Simulation summary

With r2SCAN, we obtain for an isolated sheet of H2CdO2 (under an in-plane biaxial strain of +1%) an ionization potential of 4.73 eV.